First-principles data

Calculations on hafnium oxide (space group C2/m, monoclinic) with DFT-PBE yield an average distance from the Hf site to the atoms in its nearest-neighbour shell of 2.085 Å.